DFT results

With PBE0-D3(BJ)/SMD//B3LYP-D4, we obtain for the Si(CH3)3(NHSiH3) + H2O reaction yielding Si(OH)(CH3)3 + SiH3(NH2) in water (undissociated molecules at 1 mol/L in pure water, no explicit solvent) (remark: checked against only a few measurements) a Gibbs energy of reaction at 25 °C of -35.5 kJ/mol.

With HSE06+rVV10 on r2SCAN+rVV10 geometries, we obtain for one Ni atom on a substrate-free 1H-WSe2 single layer with an isolated Se vacancy in the upper atomic plane of Se (remark: not checked against measurements; the path crosses beside the opening) a barrier to pass through the sheet from where it lands (from above) of 3.05 eV and a barrier to pass through the sheet from where it lands (from below) of 1.22 eV.